Simulation summary

* GaCdSbTe in R3m: r2SCAN+rVV10 Vzz at the Sb nucleus -10.4 ×10²¹ V/m², quadrupole asymmetry parameter for antimony 0.00, Sb quadrupolar coupling magnitude 136 MHz, highest pure quadrupole resonance frequency of antimony 40.9 MHz, Vzz at the Te nucleus 18.5 ×10²¹ V/m², quadrupole asymmetry parameter for tellurium 0.00